BaCaZr2O6 (P4/mmm, tetragonal); DFT (PBE); formation energy per atom -3.22 eV atom⁻¹
Mg2CdZnO4 (P4/mmm), -2% uniaxial strain along [110]; HSE06@PBE; calculated VBM–CBM gap 1.67 eV
Pd3Co5Si8 (Cm, monoclinic), +2% [100] uniaxial strain; DFT (PBE); longest Si bond length in the first coordination shell 2.695 Å; average transverse strain -0.698 %
HfTa3Si2Ge2 (Pm, monoclinic); r2SCAN meta-GGA; density of states within about 0.2 eV of the Fermi energy 0.499 states/eV per atom
Hf2ZrNbO8 (Pmm2), -2% biaxial strain in the (001) plane; PET-OMat-S (machine-learned potential); mean atomic volume 10.9 Å^3/atom
HfS2 (Pa-3); PBE+D3(BJ); mean atomic volume 20.3 Å^3/atom
AlGaCO (R3m); r2SCAN meta-GGA; lowest q = 0 optical phonon frequency ν_opt (minus sign if imaginary) 152.8 1/cm
ScCuOS (Pmm2, orthorhombic); DFT (PBE); density 4.329 g/cm^3; mean nearest-neighbor separation 2.118 Å; lattice parameter a 3.742 Å; unit-cell edge length b 4.066 Å; lattice constant c 3.947 Å; mean bond length between the S site and its 2 nearest neighbours 2.288 Å
Si4Ge3Sn (Cm, monoclinic), +0.8% [010] uniaxial strain; DFT (PBE); longest Ge bond length in the first coordination shell 2.599 Å; average transverse strain -0.161 %
FeCoMn2 (F-43m, cubic), -1% biaxial strain parallel to (111); DFT (PBE); magnetization M 1.70 Bohr magnetons per atom
CsCl-type LiAu; DFT (PBEsol); mean atomic volume 14.3 Å^3/atom
Cd6S3Se2Te (P31m, trigonal), -1.5% [1-100] uniaxial strain; Stillinger-Weber (force field); total energy per atom referenced to zero strain 1.668 meV per atom; σ (uniaxial, tension positive) -1.309 GPa
FeNiTi2O6 (R3); PET-OMat-S (machine-learned potential); single-crystal elastic constant C44 51.28 GPa; ν_VRH 0.332; longitudinal sound velocity vl (polycrystalline) 7.206 km/s; transverse acoustic velocity vT in polycrystalline form 3.615 km/s; Debye temperature (elastic) 548.9 K
ScAl3O6 (Cm, monoclinic), in the GaAl3O6 lattice; DFT (PBE); directionally averaged hole effective mass (harmonic mean) 0.806 mₑ
ZrMo3N4 (P-3m1, trigonal), at p = 9 GPa; DFT-LDA; density of states within about 0.2 eV of the Fermi energy 0.372 states/eV per atom
cubic perovskite BaPbO3; r2SCAN meta-GGA (remark: doubtful); density of states within about 0.2 eV of the Fermi energy 0.092 states/eV per atom